First-principles data

With r²SCAN on r²SCAN+rVV10 geometries, we obtain for a surface Ti atom (bonded to 5 O, and to O of the adsorbate; 1.6 Å below the adsorbate-free surface's top heavy atom) beside intact adsorbed H2O2 on hydroxyl-covered anatase TiO2(001) with a terminal OH density of 4.7 × 10¹⁴ cm⁻² (surface coverage 0.78 nm⁻²) (remark: the real surface's full reconstruction is left out) a Bader charge on Ti in the ground state of 2.32 e and a Bader charge on core-ionised Ti, counting the hole's positive charge of 2.12 e.